Computed values

Within HISS, a substitutional tungsten impurity at the zirconium site in monoclinic zirconia (net spin 2 μB at charge 0 and 3 μB at charge -1) (remark: from an extrapolated curve; such barriers missed their lab check, and real ones can be far lower) is found to have a classical electron trapping barrier from configuration-coordinate potential energy curves, defect charge 0 before capture of 0.10 eV and a Marcus barrier height for electron trapping at the defect with charge 0 of 0.08 eV.
Within DD-r²SCAN, a substitutional rhenium impurity at the hafnium site in monoclinic hafnium oxide [P2₁/c] (net spin 3 μB at charge 0 and 2 μB at charge -1) (remark: such barriers missed their lab check, and real ones can be far lower) is found to have a classical electron trapping barrier from configuration-coordinate potential energy curves, defect charge 0 before capture of 0.11 eV and a Marcus barrier height for electron trapping at the defect with charge 0 of 0.09 eV.
Within r²SCAN, a substitutional antimony impurity at the silicon site in low quartz (silica) (net spin 0 μB at charge +1 and 1 μB at charge 0) (remark: one vibration describes it poorly; such barriers missed their lab check, and real ones can be far lower) is found to have a ΔEb for hole capture, q = 0 (classical, from potential energy curves along the configuration coordinate) of 0.15 eV and an activation barrier for capture of a hole at charge 0, Marcus model of 0.12 eV.
Pd on Si's site in β-Si3N4 [P63/m] (net spin 1 μB at charge -3 and 0 μB at charge -4) was studied in DD-r²SCAN (remark: an unsure charge correction; such barriers missed their lab check, and real ones can be far lower), where its classical electron trapping barrier from configuration-coordinate potential energy curves, defect charge -3 before capture equals 0.01 eV and its Marcus barrier height for electron trapping at the defect with charge -3 equals 0.02 eV.
A substitutional magnesium impurity at the gallium site in monoclinic gallium oxide (on the Ga site with 6 O neighbours at a mean 2.00 Å, net spin 1 μB at charge 0 and 0 μB at charge -1) was studied in HSE (remark: the carrier changes its orbital on the way; the host also self-traps holes; this level is far from its measurements; from an extrapolated curve; such barriers missed their lab check, and real ones can be far lower), where its ΔEb for hole capture, q = -1 (classical, from potential energy curves along the configuration coordinate) equals 0.02 eV and its activation barrier for capture of a hole at charge -1, Marcus model equals 0.04 eV.
The complex formed by a substitutional bismuth dopant and a single vacancy in c-silicon (net spin 1 μB at charge 0 and 2 μB at charge -1) was studied in r²SCAN (remark: the spin is unsure; may be a broken-symmetry spin state; such barriers missed their lab check, and real ones can be far lower), where its classical electron trapping barrier from configuration-coordinate potential energy curves, defect charge 0 before capture equals 0.10 eV, its Marcus barrier height for electron trapping at the defect with charge 0 equals 0.06 eV and its activation barrier for capture of a hole at charge -1, Marcus model equals 0.74 eV.
Os on Ga's site in InGaZnO4 [P2/m] (with its cations ordered, net spin 1 μB at charge +2 and 0 μB at charge +1) was studied in r²SCAN (remark: the spin is unsure; such barriers missed their lab check, and real ones can be far lower), where its classical electron trapping barrier from configuration-coordinate potential energy curves, defect charge +2 before capture equals 0.02 eV, its Marcus barrier height for electron trapping at the defect with charge +2 equals 0.02 eV, its ΔEb for hole capture, q = +1 (classical, from potential energy curves along the configuration coordinate) equals 0.07 eV and its activation barrier for capture of a hole at charge +1, Marcus model equals 0.07 eV.
The complex formed by a substitutional cadmium impurity at the gallium site and a missing nitrogen atom in wurtzite gallium nitride (net spin 1 μB at charge +1 and 0 μB at charge 0) was studied in HISS (remark: one charge is never the lowest (negative U); from an extrapolated curve; such barriers missed their lab check, and real ones can be far lower), where its ΔEb for hole capture, q = 0 (classical, from potential energy curves along the configuration coordinate) equals 0.01 eV.
A substitutional ruthenium impurity at the aluminum site in α-alumina (net spin 2 μB at charge -3 and 1 μB at charge -4, in a metastable form at charge -3) was studied in HISS (remark: one charge is never the lowest (negative U); a lower electronic state was found; an unsure charge correction; one vibration describes it poorly; such barriers missed their lab check, and real ones can be far lower), where its classical electron trapping barrier from configuration-coordinate potential energy curves, defect charge -3 before capture equals 1.56 eV and its Marcus barrier height for electron trapping at the defect with charge -3 equals 0.44 eV.
An iron interstitial defect in 4H-silicon carbide (net spin 0 μB at charge +2 and 1 μB at charge +1, in a metastable form at charge +1) was studied in HSE (remark: a lower electronic state was found; from an extrapolated curve; such barriers missed their lab check, and real ones can be far lower), where its classical electron trapping barrier from configuration-coordinate potential energy curves, defect charge +2 before capture equals 1.57 eV.